Computed values

Zr6GaBi2 (P-62m) was studied in PBEsol, where its volume equals 22 Å³/atom. Ag4Au4Sn (Imm2) was studied in HSE12s, where its volume equals 18 Å³/atom.